MgO, Na at the Mg position / r2SCAN / Bader charge on Na for defect charge state q = -1 0.83 e
A-La2O3, interstitial Na atom / r2SCAN / Bader charge on Na for defect charge state q = +1 0.84 e
B20 RuSi, interstitial Na atom / r2SCAN (remark: the guest may have taken a host atom's site; this charge state isn't settled) / Bader charge on Na for defect charge state q = -1 0.72 e
hawleyite (CdS), Na at the Cd position / r2SCAN / Bader charge on Na for defect charge state q = +1 0.85 e / Bader charge on Na for defect charge state q = -1 0.84 e
alpha-SnO [P4/nmm], Na at the Sn position / r²SCAN+rVV10 / Bader charge on Na for defect charge state q = -1 0.86 e
polar orthorhombic HfO2 [Pca2_1], interstitial Na atom / r2SCAN / Bader charge on Na for defect charge state q = +1 0.81 e
ZnTe, interstitial Na atom / r²SCAN+rVV10 / Bader charge on Na for defect charge state q = +1 0.81 e
2H-MoS2 [P63/mmc], interstitial Na / r²SCAN+rVV10 / Bader charge on Na for defect charge state q = +1 0.84 e
ordered Sc0.125Al0.875N [Cm], Na at the Sc position, alloy with an ordered atomic arrangement / r2SCAN (remark: this charge state isn't settled) / Bader charge on Na for defect charge state q = +4 0.86 e / Bader charge on Na for defect charge state q = -2 0.80 e
β-Si3N4, interstitial Na atom / r2SCAN / Bader charge on Na for defect charge state q = +1 0.85 e
zincblende AlP [F-43m], Na at the Al position / r2SCAN (remark: this charge state isn't settled) / Bader charge on Na for defect charge state q = +1 0.83 e / Bader charge on Na for defect charge state q = 0 0.79 e
polar orthorhombic ZrO2, Na at the Zr position / r2SCAN / Bader charge on Na for defect charge state q = 0 0.87 e / Bader charge on Na for defect charge state q = -1 0.87 e / Bader charge on Na for defect charge state q = -3 0.87 e
AlSb, Na at the Al position / r²SCAN+rVV10 / Bader charge on Na for defect charge state q = -1 0.78 e / Bader charge on Na for defect charge state q = -2 0.77 e
ordered Ga0.125Al0.875N [Cm], Na at the Ga position, alloy with an ordered atomic arrangement / r2SCAN / Bader charge on Na for defect charge state q = -2 0.81 e
GaSb, Na at the Ga position / r²SCAN+rVV10 / Bader charge on Na for defect charge state q = -2 0.80 e
3C-SiC, Na at the C position / r2SCAN / Bader charge on Na for defect charge state q = +3 0.72 e / Bader charge on Na for defect charge state q = +2 0.76 e / Bader charge on Na for defect charge state q = +1 0.77 e / Bader charge on Na for defect charge state q = 0 0.77 e